First-principles data

We ran SCAN on Al2 Te4 Zn1 (I-4, tetragonal) (remark: doubtful: it includes the strain energy of another functional's geometry) and found that its energy relative to the P-42m structure is -8.18 meV/atom.

We ran DFT-LDA on Al2 Mg1 Se4 (I-42m, tetragonal) (remark: doubtful: it includes the strain energy of another functional's geometry) and found that its energy relative to the P-42m structure is -0.44 meV/atom.